Calculated properties

pristine (110) facet of Ta, ordered monolayer of the carboxylic acid C12H24O2 (R-COOH → RCOO* + ½ H2, R = undecyl), packing density 3.72 molecules/nm², 2 per supercell by optB88-vdW on rev-vdW-DF2 geometries (remark: not checked against measurements; noisy by about 0.05 eV) => Φ_bare 4.99 eV
clean InN(11-20), reaction GeH4(g) → GeH3* + H* (dissociative adsorption; GeH3 goes to the N atom and H to the In atom) at two bonded surface atoms (bare In and bare N), 1.40 nm² cell by transition-state theory on HSE06-D3(BJ)//r²SCAN+rVV10 (remark: r2SCAN+rVV10 missed its lab check on barriers) => log rate (base 10, s⁻¹ per free site) with the gas at 1 Torr as the initial state, at 400 °C 2.6, log rate (base 10, s⁻¹ per free site) with the gas at 1 Torr as the initial state, at 550 °C 2.6, log rate (base 10, s⁻¹ per free site) with the gas at 1 Torr as the initial state, at 700 °C 2.7, base-10 logarithm of the rate constant (s⁻¹) at 400 °C, with the adsorbed state as the initial state 8.1, base-10 logarithm of the rate constant (s⁻¹) at 550 °C, with the adsorbed state as the initial state 8.8, base-10 logarithm of the rate constant (s⁻¹) at 700 °C, with the adsorbed state as the initial state 9.2
alpha-Al2O3 (R-3c, No. 167), copper–gallium complex (Cu_i–Ga_Al), charge +1, atom: Cu with 6 O at 2.05 to 2.07 Å and 2 Al at 2.18 to 2.20 Å, part of the defect by PBEsol ΔSCF on r²SCAN geometries (remark: such values missed their lab check, which had only other elements) => Cu 2p core-level binding energy shift relative to substitutional Cu on the Al site in charge state -2 2.65 eV
amorphous HfO2/amorphous In3GaZn2O8 heterostructure, O atom (bonded to 3 Ga at 1.87 to 2.00 Å and 1 Zn at 2.29 Å; 2.5 Å from the defect's centre; 4.9 Å into the amorphous In3GaZn2O8 from the interface) at an O vacancy with added F (charge +1; 2.8 Å into the amorphous In3GaZn2O8 from the interface) in a stack by r²SCAN ΔSCF on HSE06 geometries (remark: atoms' shifts narrowly missed their lab check; one small model of the interface) => O 1s core-level shift (CLS) referenced to the same atom in the defect-free cell 0.70 eV
α-cristobalite SiO2(101) slab with 4.9 single Si–OH groups per square nanometer of surface, reaction O-InMe(dmp)* + NH3 → O-In(NH2)(dmp)* + CH4 (co-reactant's ligand exchange; following O-H* + InMe2(dmp) → O-InMe(dmp)* + CH4; the grafted In is bonded to one O of the surface; dmp = 3-dimethylaminopropyl), cell area 1.63 nm² by r²SCAN+rVV10 (remark: this method missed its lab check on barriers; a higher saddle may lie on the way) => reaction barrier with respect to the adsorbed initial state 1.27 eV, ΔE_TS (vs. separated reactants) 0.55 eV
polar orthorhombic (Pca21) Hf0.5Zr0.5O2 with La on 9.38% of the cation sites and V on 9.38% of the cation sites, stress-free, one quasi-random Hf13Zr13La3V3O64 cell, single domain, axis 1 the long one and 3 along the polarization as counted from fluorite by r2SCAN (remark: not checked against measurements; the polar phase is strongly distorted; functionals disagree widely) => piezoelectric strain coefficient d33,f of a laterally clamped film, along c -27.80 pm/V
Ir (Fm-3m), cleavage through a sheet of Mo on Ir sites in the (111) plane, 3.91 Mo per nm² or 1 per 4 primitive cells of the plane, neutral cell, cut between atomic planes 2.22 Å apart, with Mo on the relaxed surface after cleaving by r2SCAN => Mo Bader charge 1.08 e, minimum Mo-Ir distance 2.654 angstrom, height h_Mo above the highest host surface atom -0.01 angstrom
amorphous In-Ga-Zn oxide (In:Ga:Zn = 2:1:1), In atom (bonded to 6 O; 3.65 Å from the defect) at an O vacancy with one H 3.4 Å away (charge -1; as H on metal; the missing O was bonded to 3 In and 1 Zn; the metals nearest to the vacant site are Ga at 1.6 Å, In at 1.7 Å, In at 2.4 Å, Zn at 3.0 Å and In at 3.6 Å) by LAK on r²SCAN geometries (remark: such values missed their lab check, which had only other elements; a learned potential made the glass; metals trap two of the electrons, and in HSE06 such forms are almost never as stable as charge +1) => indium-115 quadrupolar coupling C_Q -124 MHz
pristine Al(111) slab, band of the C-O stretch of CO bonded to Mo (the lower in wavenumber of 2 such; 4 modes per cell) at the reacting site after the step Mo(CO)6 → Mo(CO)5* + CO*, 1.1 nm² surface cell by PBEsol (remark: not checked against measurements; the product may have lower forms) => infrared intensity per cell for polarization perpendicular to the surface 16 km/mol
amorphous mixed oxide of indium, gallium and zinc in the atomic proportions 4:1:1, O atom (bonded to 2 In, 1 Ga and 1 Zn; 2.55 Å from the defect) at an O vacancy holding one H (charge -1; as H on metal; the missing O was bonded to 1 In and 2 Ga; nearest metals Ga at 1.6 Å, In at 1.7 Å, Ga at 2.1 Å, In at 3.5 Å and In at 3.6 Å) by HSE06 on r²SCAN geometries (remark: such values missed their lab check; a learned potential made the glass; it may ionize in a larger cell; metals trap two of the electrons, and in HSE06 such forms are almost never as stable as charge +1) => ¹⁷O C_Q 1.97 MHz
decomposition of surface-bound H2 to 2 surface-bound hydrogen atoms on Ru(0001) already carrying 6.9 Cl per nm², supercell area of 1.02 nm² by optB88-vdW//rev-vdW-DF2 (remark: the same calculation in rev-vdW-DF2 missed its lab check on clean surfaces' barriers; any barrier to entering the layer is left out) => E_TS − E(gas-phase reactant) 0.18 eV
pristine (111) facet of Au, ordered monolayer of the sulfonic acid C6H6O3S (R-SO3H → RSO3* + ½ H2, R = phenyl), packing density 3.43 molecules/nm², 1 per supercell by optB88-vdW on rev-vdW-DF2 geometries (remark: not checked against measurements; noisy by about 0.05 eV; without the herringbone reconstruction) => Φ_bare 5.49 eV
third transition state in the aqueous cleavage of the Si-N bond of Si(OSiH3)2(NH2)-NHSiH3 (a cluster model of silicon oxynitride) by H2PO4⁻, 3 further explicit waters, etchant at 1 mol/L, associative path; at this point: Si-N breaks by ωB97M-V/SMD//B3LYP-D4 => WBI of the Si–N bond to the leaving group 0.15, intrinsic atomic orbital (IAO) charge on the Si center 1.89 e, IAO charge on the leaving N -0.99 e
near-interface Si dangling bond (three O neighbours) with an extra S, SiO2 on Si(110), 4.3 Å from interface 2 on the amorphous SiO2 side by HISS (remark: one site in one model; the site was built around H, so may be tight; a lower structure may be missing; not checked against measurements) => binding energy of S relative to a free S atom (positive if bound), charge state 0 before and after binding 3.55 eV, binding energy of S relative to a free S atom (positive if bound), charge state -1 before and after binding 5.01 eV, S binding energy with respect to the isolated atom, Fermi energy at the valence-band edge of Si (positive if binding is favourable) 2.47 eV, binding energy relative to an isolated S atom with the Fermi level at Si midgap (positive = bound) 3.17 eV, energy required to remove S as a free atom with E_F at the bottom of the Si conduction band 4.02 eV
wurtzite GaN co-doped with Mg (16.7% of cation sites) and Ti (16.7% of cation sites), film orientation (0001), +2% biaxial strain, single quasi-random Ga32Mg8Ti8N48 supercell, mono-domain by r²SCAN+rVV10 => clamped-ion contribution to the piezoelectric constant e33 -0.79 C/m2, internal-strain part of the piezoelectric stress constant e33 2.43 C/m2, clamped-ion component C33 of the elastic tensor 370 GPa
a single Ni adatom on Rh(110) by transition-state theory on PBEsol (remark: the same calculation in r2SCAN+rVV10 missed its lab check on barriers) => adatom hop rate per path along the second-easiest diffusion direction at 25 °C 6.7e-13 s⁻¹, adatom hop rate per path along the second-easiest diffusion direction at 100 °C 5.7e-08 s⁻¹, adatom hop rate per path along the second-easiest diffusion direction at 250 °C 0.024 s⁻¹, adatom hop rate per path along the second-easiest diffusion direction at 400 °C 31 s⁻¹
Si2H6 on bare hex-La2O3(0001), molecularly adsorbed at 0.83 per nm² by HSE06-D3//r²SCAN+rVV10 (remark: not checked against measurements; at best metastable, as a reacted form is lower in r2SCAN+rVV10) => energy of adsorption, negative when adsorption is favorable -1.07 eV
ZnO, interstitial nitrogen atom, charge 0, spin 1/2, about Cs symmetry, nucleus: Zn with 1 N at 1.93 Å and 3 O at 1.96 to 1.97 Å, 1.93 Å from the atom with the most spin by PBEsol on HSE06 geometries => C_Q(⁶⁷Zn) -10.9 MHz, net spin within the atom's Voronoi cell 0.011 electrons
baddeleyite (ZrO2), hydrogen–niobium complex (H_i–Nb_Zr), charge -1, spin 1/2, about C1 symmetry, nucleus: Zr with 7 O at 2.07 to 2.27 Å, 3.53 Å from the atom with the most spin by r²SCAN on HSE06 geometries => net spin within the atom's Voronoi cell 0.006 electrons
reaction of the F⁻ anion with Hf(OH)3–OHf(OH)3 (model compound for HfO2) that cleaves the Hf–O linkage in water, explicit solvation by 2 extra H2O, etchant conc. 1 M, alternate mechanism to the lowest found, via initial addition of the new ligand to the metal by LC-ωPBE-D3(BJ)/SMD//B3LYP-D4 (remark: this method missed its lab check; the metal has fewer neighbors than in many solids, so may react far more easily than its film; the metal may hold too few waters; ωB97M-V's barriers on metals are below measured ones; forms with a further bridge, which can be much lower, were left out) => ΔG‡(25 °C, largest rise from reactants or any earlier minimum) 55.2 kJ/mol
initially bare Si0.5Ge0.5(100), with buckled dimers (p(2×2)), after adsorbing 6.5 HF per nm², 1.23 nm² cell by r²SCAN+rVV10 (remark: a rebuilt layer, which a real surface needn't reach; one random arrangement of the alloy) => ⟨q_Bader⟩, added H, CN_Si = 1 -0.66 e, average H–Si bond length of added H bonded to 1 Si 1.486 angstrom
NH2/NH-terminated a-Si3N4 (4.3 NH2 nm⁻², 4.3 NH nm⁻²), etch step (*N)3Si(OH) + H2O(g) → (*N)2Si(OH)2 + *NH (H2O breaking the Si-N back bond, with a neighbouring group of the surface as the proton's relay), fourfold-coordinated Si, initially 1.65 Å from O and 1.73/1.78/1.79 Å from its N neighbors, 1.73 Å bond dissociates, 1.16 nm² simulation cell by transition-state theory on HSE06-D3(BJ)//r²SCAN+rVV10 (remark: r2SCAN+rVV10 missed its lab check on barriers; a lower path may exist; its edge-sharing tetrahedra may be unusually reactive; one patch of a glass that a learned potential made; one site of one small amorphous model; the surface is metastable, as it has a lower form) => log10 of the rate of passage through the TS in s⁻¹ per free site from the gas-phase reactant at 1 Torr and 250 °C -12.7, log10 of the rate of passage through the TS in s⁻¹ per free site from the gas-phase reactant at 1 Torr and 600 °C -7.4, log10 of the forward rate constant (s⁻¹) at 25 °C, starting from the adsorbed reactant -23.6, log10 of the forward rate constant (s⁻¹) at 250 °C, starting from the adsorbed reactant -8.4, log10 of the forward rate constant (s⁻¹) at 600 °C, starting from the adsorbed reactant -0.4
non-crystalline SnO2, one He atom, at one cell's bottleneck, in a ring of 5 Sn and 5 O atoms, centred 1.44 Å from the nearest atom of the undisturbed glass, closest contact He to O 1.98 Å by rev-vdW-DF2 on r²SCAN+rVV10 geometries (remark: not checked against measurements; a learned potential made the glass) => permeation activation energy E_P (maximum along the most favorable pathway through the glass, measured from the free gas) 1.64 eV, percolation barrier for diffusion through the glass, measured from the deepest site 1.65 eV
the gas-phase dissociative ionization e⁻ + B(CH2tBu)Cl2 → BCl2 + CH2tBu⁺ (rearranged) + 2 e⁻ by CCSD(T)//ωB97X-D3(BJ) (remark: not checked against measurements) => thermochemical onset at 0 K 11.01 eV